## oxygen vacancy with incorporated sulfur near the interface between amorphous HfO2 and the amorphous InGaZnO4 beneath it, 0.8 Å from interface 1 on the amorphous InGaZnO4 side
HSE06 results
remark: one site in one model; shallow levels aren't counted; the passivant doesn't stay bonded at the defect; includes a wider rearrangement of the stack
stable charge state at the VBM of amorphous InGaZnO4: 4 e
stable charge state at the CBM of amorphous InGaZnO4: 0.00 e

## baddeleyite-type HfO2, Ti_i center, charge +1, spin 1/2, about Ci symmetry, nucleus: O with 1 Ti at 2.02 Å and 3 Hf at 2.15 to 2.17 Å, 2.02 Å from the atom with the most spin, mean of 2 alike
HSE06 results
smallest-magnitude principal value of the ¹⁷O hyperfine tensor: 4.72 MHz
intermediate-magnitude principal value of the ¹⁷O hyperfine tensor: 5.42 MHz
principal component of A(¹⁷O) with the largest absolute value: -6.64 MHz
core-polarization contribution to the ¹⁷O isotropic hyperfine coupling constant: 1.73 MHz

## β-Si3N4(0001) with 6.0 OH and 6.0 NH per nm², reaction OH* + AcOH → OAc* + H2O (AcOH = acetic acid), 1.50 nm² cell
HSE06-D3(BJ)//r²SCAN+rVV10 results
remark: r2SCAN+rVV10 missed its lab check on barriers; the slab has a lower form
activation energy Ea referenced to the adsorbed state: 1.85 eV
ΔETS (vs. separated reactants): 1.07 eV

## substitutional B on the Ru site in amorphous Ru50Ta50, site-averaged
r2SCAN results
remark: this method missed its lab check; a learned potential made the glass; some hops differ from the host atom's; only 2 sites gave a value; sites were chosen for an easy hop of the host's atom
relative activation energy for vacancy hopping vs Ru (barrier difference less binding): 0.39 eV

## amorphous InGaZnO4 (cooled at 270 K/ps), In atom (bonded to 4 O; to 5 O without the defect; 3.07 Å from the defect) at an O vacancy (charge +2; the missing O was bonded to 1 In and 2 Zn; nearest metals Zn at 2.6 Å, Zn at 2.7 Å, In at 3.1 Å, Zn at 3.5 Å and Ga at 3.6 Å)
HSE06 on r²SCAN geometries results
remark: such values missed their lab check, which had only other elements; a learned potential made the glass; includes a lasting rearrangement of the glass
C_Q (e²qQ/h) of ¹¹⁵In: -320 MHz

## 4H-SiC, Ti_Si-V_Si, 4H polytype, charge -3, spin 1/2, on the hexagonal site of Si and the quasi-cubic site of Si, about C1 symmetry, nucleus: Si with 4 C at 1.83 to 1.91 Å, 1.83 Å from the atom with the most spin, the lower in isotropic coupling's size of 2 such
DD-PBE0 on HSE06 geometries results
remark: the isotropic part lacks core polarization
Fermi-contact hyperfine coupling a for silicon-29: 27.5 MHz
anisotropic HF interaction constant b for ²⁹Si (defined by A∥ = a + 2b): 0.84 MHz

## tetragonal SrTiO3 (I4/mcm), Al_Ti center, 0 charge state, S = 1/2, symmetry close to C1
DD-PBE0 on HSE06 geometries results
remark: this charge is never the stable one; some of the distortion may be the host's own
sum of Al atomic spin populations: -0.01 electrons
sum of O atomic spin populations: 1.07 electrons
sum of Sr atomic spin populations: -0.01 electrons
sum of Ti atomic spin populations: -0.05 electrons

## the reaction Si(CH3)3(N(CH3)2)* → Si(CH3)2(N(CH3)2)* + CH3* on W(110)
RPBE//rev-vdW-DF2 results
remark: not checked against measurements
energy change of the surface reaction, each species adsorbed on its own: -1.27 eV

## slab model of the orthorhombic Pca21 ZrO2 (101) surface (free-standing, 8 cation layers), polarization along c, H2O adsorbed on both sides, 1 per side per 37 Å² surface cell
one-shot HSE06 on r²SCAN+rVV10 orbitals and geometries results
remark: this method missed its lab check; it may have no barrier to the lower form; sensitive to the arrangement of H; only metastable; the k-mesh can miss a band edge
IP (bulk VBM, P⁺ surface): 6.81 eV
ionization energy from the bulk VBM at the negative polar surface: 8.83 eV

## W in hcp Ru at the symmetric tilt grain boundary with boundary plane (11-23) and rotation axis [1-100], Γ = 1/0.83 atoms/nm²
r2SCAN results
remark: this method missed its lab check
E_seg,min (from a bulk Ru substitutional site, negative if bound): -0.30 eV

## atomic H adsorbed on fluorinated bixbyite Y2O3(111), with 3.1 bridging F per nm², coverage 0.52 per nm²
RPBE-D3//r²SCAN+rVV10 results
remark: not checked against measurements
adsorption energy (negative if bound): -1.16 eV
adsorption energy relative to ½ H2: 1.12 eV

## an O vacancy near the interface of SiO2 on 4H-SiC(1-100), 0.3 Å into the amorphous SiO2 from interface 2, at a site bonded to 2 Si
HSE06 results
remark: one site in one model; a metastable level; this method missed its lab check
(+2/+1) charge transition level above the VBM of 4H-SiC: 0.33 eV
energy of the 4H-SiC CBM above the +2/+1 transition level: 2.81 eV
E(+2/+1) − EV, with EV of amorphous SiO2: 2.81 eV
EC − Et (+2/+1, a-SiO2): 4.66 eV
(+1/0) charge transition level above the VBM of 4H-SiC: 0.12 eV
energy of the 4H-SiC CBM above the +1/0 transition level: 3.02 eV

## H3O⁺-mediated Si–O bond hydrolysis in Si(OH)2F–OSiH3 (SiO2 cluster model) in aqueous solution, 1 M etchant, 2 more waters treated explicitly, associative channel
ωB97M-V/SMD//B3LYP-D4 results
remark: this method missed its lab check; probably too high, as the hydronium must stay beside the bond
gas-phase electronic contribution to the activation free energy at 25 °C: -26.6 kJ mol⁻¹
continuum solvation correction ΔΔG_solv to the free-energy barrier at 25 °C: 45.0 kJ mol⁻¹
zero-point energy contribution to the Gibbs free energy of activation at 25 °C: 8.2 kJ mol⁻¹
thermal enthalpy component of the free energy barrier at 25 °C: -2.2 kJ mol⁻¹
−TΔS contribution to ΔG‡ at 25 °C: 53.9 kJ mol⁻¹

## vanadium on W's site beside C on S's site in free-standing monolayer 2H-WS2
HSE06 results
remark: such values missed their lab check
(+1/0) level relative to the valence band maximum: -0.03 eV
(+1/0) level's depth below the conduction band minimum: 2.40 eV
vacuum-referenced (+1/0) charge transition level: -6.15 eV
(0/-1) level relative to the valence band maximum: 0.99 eV
(0/-1) level's depth below the conduction band minimum: 1.38 eV
vacuum-referenced (0/-1) charge transition level: -5.13 eV

## a-In–Ga–Zn–O with cation ratio In:Ga:Zn = 1:1:2, Zn atom (bonded to 4 O; 2.88 Å from the defect) at interstitial H (charge -1; as a hydroxyl; nearest metals Zn at 2.5 Å, In at 2.6 Å, Zn at 2.6 Å, Zn at 2.9 Å and Zn at 3.0 Å)
r2SCAN results
remark: such values missed their lab check; a learned potential made the glass; it may ionize in a larger cell; metals trap two of the electrons, and in HSE06 such forms are almost never as stable as charge +1; includes a lasting rearrangement of the glass
⁶⁷Zn C_Q: -14.6 MHz
EFG tensor asymmetry: 0.66

## clean amorphous Al2O3 surface, surface Al atom (bonded to 4 O, and to Cl of the adsorbate; 1.0 Å below the adsorbate-free surface's top heavy atom) beside reacted SiCl4 (split into Cl2Si (on O) and 2 × Cl (on Al)), adsorbate coverage of 0.90 per nm²
PBEsol ΔSCF on r²SCAN+rVV10 geometries results
remark: its lab check passed, but had no case like this; one small patch, and a learned potential made the glass; its calibration, in a metal, may not carry over; other products may be lower
Al 2p3/2 core-electron binding energy (CEBE) from the adsorbate-free substrate's vacuum level on a scale anchored to one measured line: 80.47 eV

## gas-phase reaction Te(vinyl)Cl → TeCl + vinyl
CCSD(T)//PBE0-D3(BJ) results
remark: not checked against measurements; spin-orbit coupling is treated only roughly
bond dissociation enthalpy at 298 K: 257.6 kJ mol⁻¹

## the reaction Rh(CH3CH(CH2)CH3)F3* → RhF3* + CH3CH(CH2)CH3* on Al/Rh-terminated RhAl(110)
r²SCAN+rVV10//rev-vdW-DF2 results
remark: this method puts whole depositions too far uphill
energy change of the surface reaction, each species adsorbed on its own: 1.24 eV

## monoclinic Ga2O3, Co_Ga center, charge +1, spin 1/2, on the Ga site with 6 O at a mean 2.00 Å, about Cs symmetry, nucleus: O with 1 Co at 1.90 Å and 3 Ga at 1.90 to 2.13 Å, 1.9 Å from the atom with the most spin
r²SCAN on HSE06 geometries results
remark: in a test radical the isotropic part was over 25% off the all-electron value
isotropic hyperfine interaction with the oxygen-17 nucleus: 0.72 MHz
axial component of the ¹⁷O hyperfine tensor, (A∥ − A_iso)/2: 4.30 MHz

## gas-phase conversion of Co(CH2CHCH2)(CO)3 to Co(SiH3)(CO)3 via silylation by Si2H6 with release of SiH3CH2CHCH2
ωB97M-V//ωB97X-D3(BJ) results
remark: not checked against measurements
enthalpy change from reactants to products at 298 K: 30.4 kJ mol⁻¹
reaction Gibbs energy ΔrG at 100 °C and 1 bar: 13.2 kJ mol⁻¹
reaction Gibbs energy ΔrG at 200 °C and 1 bar: 9.2 kJ mol⁻¹
reaction Gibbs energy ΔrG at 300 °C and 1 bar: 5.4 kJ mol⁻¹
reaction Gibbs energy ΔrG at 400 °C and 1 bar: 1.7 kJ mol⁻¹

## gas-phase EI fragmentation pathway OsO4 + e⁻ → OsO3 + O⁺ + 2e⁻
PBE0-D3(BJ)//ωB97X-D3(BJ) results
remark: not checked against measurements
thermochemical reaction threshold ΔE(0 K): 18.31 eV

## CH3CH(CH3)NCHCH3 adsorbed on Si-terminated CoSi2(111)
RPBE//rev-vdW-DF2 results
remark: the same calculation in rev-vdW-DF2 missed its lab check
adsorption energy E_ads (negative = bound): 0.18 eV
formation energy taking CH4(g), NH3(g) and H2(g) as reference states: 5.41 eV

## single gas-phase pair of neutral Fe and Bi atoms, ΔE = E_pair − ΣE_atom, lowest electronic state identified
scalar-relativistic CCSD(T) results
remark: not checked against measurements
interaction potential at an internuclear distance of 0.8 Å: 489.9 eV
interaction potential at an internuclear distance of 0.9 Å: 307.4 eV

## ordered Sc0.125Al0.875N (Cm), La_Al center, ordered-alloy cell, site 2a, N coordination number 4, mean interatomic distance to these N atoms 1.91 Å
DD-RSH-CAM results
remark: less sure for a partly filled d or f shell
(+1/0) level relative to the valence band maximum: 1.11 eV
(+1/0) level's depth below the conduction band minimum: 4.90 eV
(0/-1) level relative to the valence band maximum: 5.84 eV
(0/-1) level's depth below the conduction band minimum: 0.17 eV